First-principles data

At the r²SCAN+rVV10 level, C14H19NO2 [P21] shows an electrons per atom (filled shells, C 2p) of 2.9, a band centre from the valence band top (filled shells, C 2p) of -4.79 eV, an electrons per atom (filled shells, H 1s) of 0.7, a band centre from the valence band top (filled shells, H 1s) of -5.47 eV, an electrons per atom (filled shells, O 2p) of 4.7 and a band centre from the valence band top (filled shells, O 2p) of -3.84 eV. According to r²SCAN, skutterudite Ru4YP12 has a permittivity at 633 nm (ε1) of 20 and a permittivity at 633 nm (ε2) of 12. According to r²SCAN+rVV10, Bi12SnIr4 [Im-3] has an electrons per atom (filled shells, Bi 6s) of 1.8, a band centre from the Fermi level (filled shells, Bi 6s) of -11.18 eV, an electrons per atom (filled shells, Bi 6p) of 3.1 and a band centre from the Fermi level (filled shells, Bi 6p) of -3.14 eV. At the r²SCAN+U+rVV10 level, FeFr3Cl5 [I4/mcm] shows an other spins edge below the valence band top of 0.86 eV and an other spins edge above the conduction band bottom of 0.88 eV. At the r²SCAN level, LaMn2C2 [I4/mmm] shows a states at the Fermi level per eV per atom of its element (La 5d) of 0.53, a states at the Fermi level per eV per atom of its element (La 4f) of 0.11, a states at the Fermi level per eV per atom of its element (Mn 3d) of 0.66 and a states at the Fermi level per eV per atom of its element (C 2p) of 0.13. According to HSE06, HfTiSe4 [C2/m] has a calculated least direct gap of 0.46 eV, a calculated band gap with spin-orbit coupling of 0.27 eV and a calculated least direct gap with spin-orbit coupling of 0.27 eV. According to r²SCAN shifted to the HSE06 gap, Na2AgPdCl6 [P1] has a refractive index at long wavelengths of 2.62, an electronic permittivity of 6.85, a refractive index at 589 nm of 1.71, a birefringence at long wavelengths of 0.187, a birefringence at 589 nm of 1.072 and an onset of direct absorption at 1 per μm of 1.16 eV. At the r²SCAN level, Y2Rh4Cu2B [I4/mmm] shows an electrons per atom (filled shells, B 2p) of 2.5 and a band centre from the Fermi level (filled shells, B 2p) of -4.40 eV. According to r²SCAN, AgCuBa6 [P-31c] has a mean Bader charge (Ba) of 0.59 e, a mean Bader charge (Cu) of -1.78 e and a mean Bader charge (Ag) of -1.75 e. According to r²SCAN, In3Pd4Zr2 [P-3m1] has an elastic constant (C11) of 199 GPa, an elastic constant (C12) of 113 GPa, an elastic constant (C13) of 94.9 GPa, an elastic constant (C33) of 171 GPa, an elastic constant (C44) of 21.6 GPa and an elastic constant (C14) of 20.9 GPa. According to r²SCAN, PdSc3S [Cmcm] has a field gradient Vzz (S) of -0.48 ×10²¹ V/m², a field gradient's asymmetry (S) of 0.69, a quadrupole coupling size (S) of 0.799 MHz and a highest NQR line (S) of 0.430 MHz. According to r²SCAN+rVV10 shifted to the HSE06 gap, indium monoselenide (InSe) [C2/m] has a calculated onset above band gap of 0.06 eV, an onset of direct absorption at 10 per μm of 2.67 eV, a direct absorption at 589 nm of 3.8 per μm and an efficiency of an ideal solar cell 0.5 μm thick by direct absorption of 22.6 %. At the r²SCAN+rVV10 level, SrNa2Cl4 [Cmcm] shows a shear modulus of 15.1 GPa, a Young's modulus of 38.6 GPa, a Poisson ratio of 0.28, a density of 2.70 g/cm³, a hydrostatic bulk modulus of 28.6 GPa and a universal anisotropy index of 0.43. According to r²SCAN, Al3InAu4Ba2 [P-4m2] has a resistivity times mean free path along worst axis of 30.8 ×10⁻¹⁶ Ω m². According to r²SCAN, TaTiC2 [P4/mmm] has a shear modulus of 229 GPa, a Young's modulus of 549 GPa, a Poisson ratio of 0.20, a density of 9.85 g/cm³, a hydrostatic bulk modulus of 305 GPa and a universal anisotropy index of 0.07. According to r²SCAN, NiLi2Si3 [P6_3/mmc] has a states at the Fermi level per eV per atom of its element (Ni 3d) of 0.21 and a states at the Fermi level per eV per atom of its element (Si 3p) of 0.13. At the r²SCAN+U level, Na3Sc3CrO8 [R-3m] shows an electron mass (in the ab plane) of 13 m_e and an electron mass (along c) of 34 m_e. According to r²SCAN+rVV10, C8H10N6O5 [P2_1] has an electron density of states mass of 13 m_e, an effective density of conduction states at 300 K of 1.1e+21 per cm³, a distance to the next conduction band of 0.00 eV, a hole mass of 5.9 m_e, a hole density of states mass of 7.6 m_e and an effective density of valence states at 300 K of 5.3e+20 per cm³. According to r²SCAN, MoYO3 [Pnma] has a mean spins with what they induce (Mo) of 2.7 μB. At the r²SCAN level, Cr8Mn3AgS16 [R3m] shows a states at the Fermi level of 0.26 per eV per atom. According to r²SCAN, Rh3TlCs2F12 [R-3m] has an energy of formation of -2.15 eV per atom. At the r²SCAN level, Ba3SrCa4 [I4/mmm] shows an energy of formation of 0.04 eV per atom. At the r²SCAN+rVV10 level, RuPr6Br10 [P-1] shows an elastic constant (C11) of 43.3 GPa, an elastic constant (C12) of 11.4 GPa, an elastic constant (C13) of 8.1 GPa, an elastic constant (C22) of 42.6 GPa, an elastic constant (C23) of 11.2 GPa and an elastic constant (C33) of 31.0 GPa. At the r²SCAN level, Sn12YLa3 [P4/mmm] shows an electrons per atom (filled shells, La 5d) of 2.4, a band centre from the Fermi level (filled shells, La 5d) of -2.99 eV, an electrons per atom (filled shells, La 4f) of 0.2, a band centre from the Fermi level (filled shells, La 4f) of -1.19 eV, an electrons per atom (filled shells, Y 4d) of 2.2 and a band centre from the Fermi level (filled shells, Y 4d) of -2.87 eV.